Computed values

Sr₂AuGe₃ [Fmmm, orthorhombic], neutral V_Au center, 24 atoms/cell by r2SCAN meta-GGA → average nearest-neighbor outward relaxation at the defect site -0.073 angstrom, displacement d_max of the most displaced host atom 0.081 angstrom